DFT results

AlN (0001) face with adsorbed fluorine (F/top-layer Al atomic ratio = 0.75), surface Al atom (bonded to 3 N; 1.8 Å below the adsorbate-free surface's top heavy atom; one of 2 alike) beside intact adsorbed aniline, at a coverage of 1.00/nm² | PBEsol ΔSCF on r²SCAN+rVV10 geometries (remark: its lab check passed, but had no case like this; the slab has an unscreened polarization field; the slab's own field lowers the top's lines by roughly 0.55 eV against the substrate's; a bond of the surface opens) | core-level Al 2p3/2 binding-energy shift (relative to the substrate's own line) 0.55 eV
hydroxylated α-Al₂O₃(0001) slab carrying 15.3 bridging OH groups per square nanometer of surface, Al atom (bonded to 3 C, and to O of the surface) of intact adsorbed Al2Me6, at a coverage of 0.73/nm² | r²SCAN ΔSCF on r²SCAN+rVV10 geometries (remark: its lab check passed, but had no case like this; partly dissociated, with a bond stretched by over 18%) | core-level Al 2p3/2 binding-energy shift (relative to the substrate's own line) -0.32 eV | initial-state part of the Al 2p3/2 shift (relative to the substrate's own line) -0.30 eV | final-state (screening) part of the Al 2p3/2 shift (relative to the substrate's own line) -0.02 eV